LaZnNiGe2 [I-4m2], (100) surface, 6.2 Å film / DFT (LDA) (remark: doubtful: it includes the strain energy of another functional's geometry) / surface energy 1.49 J/m^2